{"formula": "Ag5CuSn2", "sg": "Pm", "case": "+0.5% uniaxial strain along [100]", "xc": "PBEsol", "mean density of states in a window of roughly ±0.2 eV centred on E_F [states/eV per atom]": 0.267, "elastic strain energy [meV atom⁻¹]": 0.119, "uniaxial stress σ (positive in tension) [GPa]": 0.412}
{"formula": "FeCo2Pt", "sg": "P2/m", "case": "+2.25% shear strain between [010] and [100]", "xc": "revTPSS", "mean density of states in a window of roughly ±0.2 eV centred on E_F [states/eV per atom]": 0.839, "mean magnitude of the group velocity on the Fermi surface [10⁵ m/s]": 3.140, "spin polarization near the Fermi level [%]": -61.82, "maximum atom-resolved spin moment [μ_B]": 2.743}
{"formula": "AgGaSSe", "sg": "R3m", "xc": "rev-vdW-DF2", "mean density of states in a window of roughly ±0.2 eV centred on E_F [states/eV per atom]": 0.386}
{"formula": "BiNbN2Cl2", "sg": "Cmmm", "xc": "SCAN", "remark": "doubtful: the k-mesh, or the interpolation on it, may be too coarse", "mean density of states in a window of roughly ±0.2 eV centred on E_F [states/eV per atom]": 0.185}
{"formula": "Si2GeSn", "sg": "P3m1", "case": "-1.5% uniaxial strain along [1-100]", "xc": "PBE", "mean density of states in a window of roughly ±0.2 eV centred on E_F [states/eV per atom]": 0.118}
{"formula": "CoNiPAs", "sg": "Pmm2", "xc": "SCAN", "mean density of states in a window of roughly ±0.2 eV centred on E_F [states/eV per atom]": 0.563}
{"formula": "GeSc2Se2Te2", "case": "sheet", "xc": "r2SCAN", "mean density of states in a window of roughly ±0.2 eV centred on E_F [states/eV per atom]": 0.232}
{"formula": "Hf2ZrTiN4", "sg": "P2/m", "case": "-0.5% biaxial strain in the (001) plane", "xc": "PBE", "mean density of states in a window of roughly ±0.2 eV centred on E_F [states/eV per atom]": 0.371}
{"formula": "VSe2", "sg": "P-3m1", "xc": "LDA (VWN)", "mean density of states in a window of roughly ±0.2 eV centred on E_F [states/eV per atom]": 0.792, "mean magnitude of the group velocity on the Fermi surface [10⁵ m/s]": 3.091, "maximum atom-resolved spin moment [μ_B]": 0.000}
{"formula": "Na4TaO4", "sg": "I4/m", "xc": "PBE", "remark": "doubtful", "mean density of states in a window of roughly ±0.2 eV centred on E_F [states/eV per atom]": 0.052}
{"formula": "Fe3NiB4", "sg": "Cm", "case": "+1% uniaxial strain along [100]", "xc": "PBEsol", "mean density of states in a window of roughly ±0.2 eV centred on E_F [states/eV per atom]": 0.661, "spin polarization near the Fermi level [%]": -33.23, "maximum atom-resolved spin moment [μ_B]": 1.067}
{"formula": "W5Mo3", "sg": "P2", "case": "+3.38% shear strain between [001] and [010]", "xc": "LAK", "mean density of states in a window of roughly ±0.2 eV centred on E_F [states/eV per atom]": 0.411}
{"formula": "Nb2CGa MAX phase", "sg": "P63/mmc", "xc": "SCAN", "mean density of states in a window of roughly ±0.2 eV centred on E_F [states/eV per atom]": 0.419}
{"formula": "1T-CoTe2", "xc": "LDA", "mean density of states in a window of roughly ±0.2 eV centred on E_F [states/eV per atom]": 0.557, "mean magnitude of the group velocity on the Fermi surface [10⁵ m/s]": 5.190}
{"formula": "SnGe", "sg": "F-43m", "case": "+3% biaxial strain in the (001) plane", "xc": "RPBE", "mean density of states in a window of roughly ±0.2 eV centred on E_F [states/eV per atom]": 0.089, "elastic strain energy [meV atom⁻¹]": 11.47, "average in-plane normal stress (+ tensile, − compressive) [GPa]": 1.912}
{"formula": "C54-TiSi2", "xc": "r2SCAN", "mean density of states in a window of roughly ±0.2 eV centred on E_F [states/eV per atom]": 0.339}